Simulation summary

HfZrTi2Nb2N6 in P3m1, 2 + 2 superlattice by DFT-PBEsol => formation energy -1.70 eV per atom
tetragonal AgNaTe in P4/nmm, no. 129 by DFT-PBEsol => formation energy -0.52 eV per atom
orthorhombic Ti2ZrHfO8 in C222, no. 21 by SevenNet-l3i5+D3(BJ) (machine-learned potential) => formation energy -3.24 eV per atom
cubic WFe in Pm-3m, no. 221, 1:1 superlattice by MS2 => formation energy 0.09 eV per atom
trigonal Co2RhRu in P3m1, no. 156 by DFT-PBEsol => formation energy 0.09 eV per atom
BiSbTe3, isolated sheet by DFT (LDA) (remark: doubtful: it includes the strain energy of another functional's geometry) => formation energy -0.09 eV per atom
monoclinic Pd2Co2Si3Ge in Pm, no. 6 by DFT-PBE => formation energy -0.43 eV per atom
orthorhombic CoPdSi2 in Pmc21, no. 26 by PET-OMat-S (machine-learned potential) => formation energy -0.53 eV per atom
monoclinic ZnCd3Te2Se2 in Pm, no. 6 by PET-OMAD-S+D3(BJ) (machine-learned potential) => formation energy -0.38 eV per atom
cubic NiV3 in Pm-3n, no. 223 by DFT-PBE (remark: doubtful: it includes the strain energy of another functional's geometry) => formation energy -0.15 eV per atom
tetragonal NiFeMn in I4mm, no. 107 by DFT-r2SCAN (remark: doubtful: it includes the strain energy of another functional's geometry) => formation energy 0.19 eV per atom
monoclinic NbZrN2 in C2/m, no. 12 by AM05 => formation energy -1.73 eV per atom
YScAlN3 in P2/m, 1 + 1 superlattice by DFT-PBEsol => formation energy -1.58 eV per atom
monoclinic AlGaO3 in Cm, no. 8 by MACE-MPA-0 (machine-learned potential) => formation energy -2.57 eV per atom
tetragonal SnHfGeSiO8 in I-4, no. 82, 1:1 superlattice by AM05 (remark: doubtful: it includes the strain energy of another functional's geometry) => formation energy -2.28 eV per atom
monoclinic InAg in C2/m, no. 12 by PET-OMat-S (machine-learned potential) => formation energy -0.01 eV per atom
ThCr2Si2-type SrCo2P2 in I4/mmm by DFT-PBE => formation energy -0.85 eV per atom
YAl2SiGe in P3m1, 3 + 3 superlattice by PET-OMat-S (machine-learned potential) => formation energy -0.40 eV per atom
tetragonal GaAl2Sb3 in I-4m2, no. 119 by MACE-MPA-0 (machine-learned potential) => formation energy -0.17 eV per atom
InGaSb2 in P3m1, 1 + 1 superlattice by DFT-PBEsol => formation energy -0.08 eV per atom
tetragonal NbTaS2F4 in P4/mmm, no. 123, 1:1 superlattice by DFT-PBEsol => formation energy -2.05 eV per atom
orthorhombic Sn2Pb2S2TeSe in Pmm2, no. 25, 1:1 superlattice by MACE-MPA-0 (machine-learned potential) => formation energy -0.43 eV per atom
Ga3AlN2Sb2 in Cm by MACE-MPA-0 (machine-learned potential) => formation energy -0.15 eV per atom
Bi2AlRuO6 in R3, 2 + 2 superlattice by MACE-MPA-0 (machine-learned potential) => formation energy -1.64 eV per atom
HfTiN2 in C2/m by DFT (LDA) => formation energy -2.12 eV per atom
monoclinic Ta2TiZrSi3Ge in Pm, no. 6, 1:1 superlattice by DFT-PBE => formation energy -0.36 eV per atom
LiNbNCl in P-6m2 by DFT-PBEsol => formation energy -0.96 eV per atom
InAlPBi in P3m1 by DFT-PBE => formation energy -0.03 eV per atom
Ruddlesden–Popper Nb2SrLi2O7 in I4/mmm, no. 139 by MS2 (remark: doubtful: it includes the strain energy of another functional's geometry) => formation energy -2.74 eV per atom
trigonal HgSiN2 in P3m1, no. 156 by DFT-r2SCAN (remark: doubtful: it includes the strain energy of another functional's geometry) => formation energy 0.20 eV per atom
tetragonal In4AsPSb2 in P-42m, no. 111, 1:1 superlattice by PET-MAD-S 1.6 (machine-learned potential) => formation energy -0.27 eV per atom
2H-gallium antimonide by DFT-PBEsol => formation energy -0.12 eV per atom [experiment: GaSb (F-43m): formation enthalpy = -41.8 kJ/mol (298 K)]